Compound & Symmetry & Method & net spin moment [μB/atom] \\
\hline
Sc$_{2}$ZrZn & P4mm & DFT-r2SCAN & 0.00 \\